Simulation summary

Calculations on Al_N in AlN (charge +3, spin 1/2, about C1 symmetry, nucleus: Al with 2 N at 2.00 to 2.08 Å and 4 Al at 2.31 to 2.61 Å, part of the defect and with the most spin) with HSE (remark: this charge is never the stable one) yield a ²⁷Al quadrupolar coupling constant of 16.0 MHz, an electric field gradient asymmetry parameter of 0.28, an integrated spin magnetization in the atom's Voronoi volume of 0.345 electrons, a PAW-sphere s spin population of the atom of 0.017 electrons, a p-projected spin magnetization within the atom's PAW sphere of 0.137 electrons and a d-orbital spin population in the atom's PAW sphere of 0.011 electrons.
With DD-PBE0 on HSE06 geometries, we obtain for Ge_Al in sapphire (Al2O3) (charge -2, spin 1/2, about C3 symmetry, nucleus: Al with 6 O at 1.87 to 2.06 Å, 2.94 Å from the atom with the most spin) (remark: this charge is never the stable one) a ²⁷Al quadrupolar coupling constant of 4.18 MHz and an integrated spin magnetization in the atom's Voronoi volume of 0.063 electrons.